According to HSE06 on r2SCAN+rVV10 geometries, Y-doped polar orthorhombic Hf₀.₂₅Zr₀.₇₅O₂ (Pca2₁) with Y on 12.5% of cation sites and charge-compensating vacancies on 3.12% of O sites (σ = 0, Zr₂₁Hf₇Y₄O₆₂ SQS (one configuration), homogeneous P reversal through P4_2/nmc) (remark: a more distorted form of the stress-free polar phase is lower) has a calculated bandgap energy (at the transition state) of 5.36 eV. At the HSE06 hybrid DFT level, monoclinic (P21/c) HfO2 with La on 6.25% of the cation sites and compensating vacancies on 1.56% of the O sites, with the dopants filling adjacent cation planes in turn, normal to the polar phase's b axis (stress-free, Hf30La2O63 cell) (remark: not checked against measurements) shows a calculated bandgap energy (counting any defect levels) of 5.27 eV. According to HSE06 on r2SCAN+rVV10 geometries, wurtzite Zn0.67Mg0.33O with S on 2.08% of the anion sites (stress-free, one quasi-random Zn32Mg16O47S cell, lowest unconstrained path found for polarization reversal in 48 formula units) has a calculated bandgap energy (at the transition state) of 3.21 eV. According to HSE06 on r2SCAN+rVV10 geometries, polar orthorhombic (Pca21) HfO2 with Lu on 6.25% of the cation sites and compensating vacancies on 1.56% of the O sites (clamped to the polar phase's (111) plane at 0% biaxial strain, in its own lowest orientation, one quasi-random Hf30Lu2O63 cell) (remark: not checked against measurements) has a calculated bandgap energy (counting any defect levels) of 4.96 eV. According to DFT (PBEsol), layered hexagonal AlN co-doped with 16.7 cat% Ca and 16.7 cat% Ti, held flat (εxx = εyy = -3% referred to the wurtzite phase's (0001) plane, one SQS realization, Al₃₂Ca₈Ti₈N₄₈) (remark: the same calculation in HSE06 missed its lab check) has a calculated bandgap energy (counting any defect levels) of 1.10 eV. According to HSE06 on r2SCAN+rVV10 geometries, polar orthorhombic (Pca21) Hf0.5Zr0.5O2 with Pr on 6.25% of the cation sites and compensating vacancies on 1.56% of the O sites (stress-free, one quasi-random Hf15Zr15Pr2O63 cell, lowest unconstrained path found for polarization reversal in 32 formula units) (remark: 4f levels left out) has a calculated bandgap energy (at the transition state) of 5.12 eV. According to HSE06 on r2SCAN+rVV10 geometries, NaCl-type Al₀.₇₅Sc₀.₂₅N with 4.17% Ca and 4.17% Hf substitution on the cation sublattice (fully relaxed, single Al₃₂Sc₁₂Hf₂Ca₂N₄₈ SQS) (remark: this method missed its lab check) has a calculated bandgap energy (counting any defect levels) of 2.45 eV. According to HSE06 on r2SCAN+rVV10 geometries, wurtzite GaN with Li on 4.17% of the cation sites and P on 4.17% of the cation sites (stress-free, one quasi-random Ga44Li2P2N48 cell) (remark: this method missed its lab check) has a calculated bandgap energy (counting any defect levels) of 2.98 eV.